According to transition-state theory on optB88-vdW//r²SCAN+rVV10, the reaction [C6H6N]* + HfCl4 → Cl* + [C6H6N]HfCl3 at a full inhibitor layer of aniline (bound by aniline + OH* → C6H6N* + H2O; 4.6 per nm²) on m-HfO2(-111) with surface hydroxyls present as bridging OH (2.3 nm⁻²) and terminal OH (2.3 nm⁻²) (cell footprint 1.31 nm², gas pressure set to 10 Pa) (remark: not checked against measurements; a higher saddle may lie on the way; an unconfirmed saddle; with estimated vibrations) has an Arrhenius activation energy for reaction from the adsorbed state (250 °C) of 2.98 eV, a log10 of the forward rate constant from the adsorbed state (s⁻¹) at 250 °C of -17.6, a log10(k_−1/s⁻¹) for the reverse step at 250 °C of -15.6 and a log10 of the fraction of impinging molecules that react at 250 °C of -30.7.
At the transition-state theory on rev-vdW-DF2//r²SCAN+rVV10 level, the reaction O-H* + Al(iBu)3 → O-Al(iBu)2* + isobutane (Al(iBu)3 = triisobutylaluminium) at a full inhibitor layer of (dimethylamino)trimethylsilane (bound by SiMe3(NMe2) + H* → SiC3H9* + C2H7N; 0.7 per nm²) on methylated amorphous SiO2 (a model of SiOCH), with 2.8 Si-CH3 and 1.4 OH per nm² (1.45 nm² cell, gas at 10 Pa) (remark: not checked against measurements; one patch of a glass that a learned potential made; the slab may have a lower form; with estimated vibrations) shows an Arrhenius activation energy for reaction from the adsorbed state (250 °C) of 1.44 eV, a log10 of the forward rate constant from the adsorbed state (s⁻¹) at 250 °C of -2.1, a log10(k_−1/s⁻¹) for the reverse step at 250 °C of -10.8 and a log10 of the fraction of impinging molecules that react at 250 °C of -15.0.
According to transition-state theory on r²SCAN+rVV10, the reaction Ru(EtCp)2 → C14H17Ru* + H* (by C-H scission, on the surface's metal atoms; Ru(EtCp)2 = bis(ethylcyclopentadienyl)ruthenium) at a full inhibitor layer of methanesulfonic acid (bound by MeSO3H → CH3SO3* + ½ H2; 5.6 per nm²) on bare TiN(100) surface (cell footprint 1.78 nm², gas pressure set to 10 Pa) (remark: not checked against measurements; a surface atom is drawn up, over an unknown barrier; from a constrained structure, not a true saddle; its electronic state is in doubt; with estimated vibrations) has an Arrhenius activation energy for reaction from the adsorbed state (250 °C) of 6.55 eV, a base-10 logarithm of the Arrhenius A factor for reaction from the adsorbed precursor state in s⁻¹ at 250 °C of 13.5, a log10 of the forward rate constant from the adsorbed state (s⁻¹) at 250 °C of -49.7 and a log10 of the fraction of impinging molecules that react at 250 °C of -62.5.
According to transition-state theory on r²SCAN+rVV10, the reaction AlEt3 → C6H14Al* + H* (by C-H scission; AlEt3 = triethylaluminium) at a full inhibitor layer of butanethiol (bound by BuSH → C4H9S* + ½ H2; 6.1 per nm²), less one molecule per cell, on bare W(110) (1.48 nm² cell, gas at 10 Pa) (remark: not checked against measurements; from a constrained structure, not a true saddle; the inhibitors move aside, over an unknown barrier; the reference layer relaxed to a lower form; the top may be a constrained point on the way into the layer; with estimated vibrations) has an Arrhenius activation energy for reaction from the adsorbed state (250 °C) of 0.96 eV, a base-10 logarithm of the Arrhenius A factor for reaction from the adsorbed precursor state in s⁻¹ at 250 °C of 10.1, a log10 of the forward rate constant from the adsorbed state (s⁻¹) at 250 °C of 0.9, a log10(k_−1/s⁻¹) for the reverse step at 250 °C of 0.3 and a log10 of the fraction of impinging molecules that react at 250 °C of -11.9.
At the transition-state theory on r²SCAN+rVV10 level, the reaction Hf(NMe2)4 → C8H23HfN4* + H* (by C-H scission; Hf(NMe2)4 = tetrakis(dimethylamido)hafnium) at a full inhibitor layer of benzenethiol (bound by PhSH → C6H5S* + ½ H2; 1.9 per nm²), less one molecule per cell, on bare Ru(0001) (1.57 nm² cell, gas at 10 Pa) (remark: not checked against measurements; with estimated vibrations) shows an Arrhenius activation energy for reaction from the adsorbed state (250 °C) of 0.44 eV, a base-10 logarithm of the Arrhenius A factor for reaction from the adsorbed precursor state in s⁻¹ at 250 °C of 13.1, a log10 of the forward rate constant from the adsorbed state (s⁻¹) at 250 °C of 8.9, a log10(k_−1/s⁻¹) for the reverse step at 250 °C of 6.1 and a log10 of the fraction of impinging molecules that react at 250 °C of 0.0.
According to transition-state theory on r²SCAN+rVV10, the reaction Ru(tmm)(CO)3 → Ru(tmm)(CO)2* + CO* (Ru(tmm)(CO)3 = tricarbonyl(trimethylenemethane)ruthenium) at a full inhibitor layer of diethyl sulfide (bound by Et2S → C4H9S* + ½ H2; 2.7 per nm²) on clean Cu(111) surface (cell footprint 1.48 nm², gas pressure set to 10 Pa) (remark: not checked against measurements; the inhibitors move aside, over an unknown barrier; the top may be a constrained point on the way into the layer; with estimated vibrations) has an Arrhenius activation energy for reaction from the adsorbed state (250 °C) of 0.80 eV, a base-10 logarithm of the Arrhenius A factor for reaction from the adsorbed precursor state in s⁻¹ at 250 °C of 12.6, a log10 of the forward rate constant from the adsorbed state (s⁻¹) at 250 °C of 4.9, a log10(k_−1/s⁻¹) for the reverse step at 250 °C of 9.2 and a log10 of the forward turnover frequency in s⁻¹ at 250 °C, neglecting the reverse reaction of -5.8.